cubic FeCo2Si(210) surface (Fm-3m) by RPBE → adsorption energy of H by RPBE -0.73 eV
MgCuGe (P4/nmm), (001) surface by RPBE → adsorption energy of H by RPBE 0.14 eV
FeCoP2 (Pmn21), (101) surface by RPBE → adsorption energy of H by RPBE -0.12 eV
orthorhombic RhV(110) surface (Cmmm) by RPBE → adsorption energy of H by RPBE -0.68 eV, adsorption energy of N by RPBE -1.32 eV, adsorption energy of H less that of N by RPBE 0.64 eV
BaNiAs (Pnma), (001) surface by RPBE → adsorption energy of H by RPBE 0.00 eV
tetragonal Ni4ScAs2(211) surface (P42/mnm) by RPBE → adsorption energy of H by RPBE -0.54 eV, adsorption energy of CH3 by RPBE 0.65 eV, adsorption energy of H less that of CH3 by RPBE -1.19 eV
half-Heusler BiCuMg(110) surface (F-43m) by RPBE → adsorption energy of H by RPBE -0.05 eV
rhombohedral Ga2Hf4C3(0001) surface (R-3m) by RPBE → adsorption energy of H by RPBE -0.09 eV, adsorption energy of N by RPBE -0.25 eV, adsorption energy of H less that of N by RPBE 0.16 eV